Simulation summary

LAK on r2SCAN geometries gives a Ga atom (bonded to 4 O; 3.51 Å from the defect) at an O vacancy (charge 0; the missing O was bonded to 3 Ga; nearest metals Ga at 1.4 Å, Ga at 1.6 Å, Ga at 2.0 Å, Ga at 2.8 Å and Zn at 3.1 Å) in a-Ga-Zn-O (cation ratio Ga:Zn = 5:1) (remark: such values missed their lab check; a learned potential made the glass) a quadrupole coupling C_Q of ⁷¹Ga of 17.3 MHz.